## Au3In (Pmmn), (001) surface, 10.3 Å film
r²SCAN+SOC results
remark: doubtful: it includes the strain energy of another functional's geometry
surface energy: 0.66 J m-2

## Sn2SbSe4 (#43), (100) slab, 10.4 Å thick film
rMS-RPBEl results
vacuum work function: 5.02 eV

## Hf3PtSe8 (#164), neutral Pt antisite on the Se site (site 4 of 4), pure-element reservoirs, 48-atom supercell
HSE06+D3(BJ) results
remark: doubtful: it includes the strain energy of another functional's geometry
defect formation energy: 2.21 eV

## AgAlSeS (#24)
r2SCAN meta-GGA results
mean atomic volume: 22.8 A^3/atom

## LaPdAl2Ge (#5)
DFT (PBEsol) results
remark: doubtful: it relaxed to a cell whose proportions differ from the given one's by over 8%
mean atomic volume: 19.3 A^3/atom

## Sr2CaAl9 (R-3m), Ba substituting for Sr, 1 in 8
TM results
remark: doubtful: it includes the strain energy of another functional's geometry
ΔE_sub: 0.22 eV

## PdTe5 (#10), Pb atom occupying a Pd lattice site, 1 in every 4 substituted
PET-OMat-S (machine-learned potential) results
ΔE_sub: 0.84 eV

## IrCo (#141), (001) slab, 3.7 Å thick film
PBEsol+SOC results
surface energy: 3.23 J m-2